Ni₆GaGe₂Sb (010) surface (P2₁/c) / RPBE / adsorption energy of atomic hydrogen at the GGA-RPBE level -0.49 eV / adsorption energy of atomic chlorine at the GGA-RPBE level -0.74 eV / DFT-RPBE ΔΔE_ads(H − Cl) 0.26 eV
SmCo₂P₂ (001) surface (I4/mmm) / RPBE / adsorption energy of atomic hydrogen at the GGA-RPBE level -0.49 eV / adsorption energy of atomic nitrogen at the GGA-RPBE level -0.50 eV / DFT-RPBE ΔΔE_ads(H − N) 0.01 eV
Zr₂CS₂ (0001) surface (P-3m1), slab: large / RPBE / adsorption energy of atomic hydrogen at the GGA-RPBE level 0.17 eV / DFT-RPBE OH adsorption energy 1.53 eV / RPBE adsorption energy of H relative to that of OH -1.37 eV
NiCu11Ge4 (P21/m) / RPBE / adsorption energy of atomic hydrogen at the GGA-RPBE level -0.18 eV
HfNiH3 (Pnma), (211) surface / RPBE / adsorption energy of atomic hydrogen at the GGA-RPBE level -0.12 eV
CoNiAs₂ (011) surface (Pmma), slab: large / RPBE / adsorption energy of atomic hydrogen at the GGA-RPBE level -0.05 eV / adsorption energy of atomic oxygen at the GGA-RPBE level 1.20 eV / DFT-RPBE ΔΔE_ads(H − O) -1.25 eV
Ni₃Te (001) surface (I4/mmm) / RPBE / adsorption energy of atomic hydrogen at the GGA-RPBE level 0.01 eV
CsPd₁₄AgBS₂ (0001) surface (P3) / RPBE / adsorption energy of atomic hydrogen at the GGA-RPBE level -0.02 eV
Hf₃C₂N (10-12) surface (P-3m1) / RPBE / adsorption energy of atomic hydrogen at the GGA-RPBE level 0.03 eV / DFT-RPBE OH adsorption energy -0.96 eV / RPBE adsorption energy of H relative to that of OH 0.99 eV
Mn₅Co₂N (010) surface (Cmmm), slab: large / RPBE / adsorption energy of atomic hydrogen at the GGA-RPBE level -0.06 eV / adsorption energy of atomic nitrogen at the GGA-RPBE level -0.58 eV / DFT-RPBE ΔΔE_ads(H − N) 0.52 eV
Hf₂₁TlC₁₄Sb₁₃N (0001) surface (R3), slab: large / RPBE / adsorption energy of atomic hydrogen at the GGA-RPBE level -0.83 eV / DFT-RPBE OH adsorption energy 0.84 eV / RPBE adsorption energy of H relative to that of OH -1.66 eV
SmZr2N3 (C2/m) / RPBE / adsorption energy of atomic hydrogen at the GGA-RPBE level -0.32 eV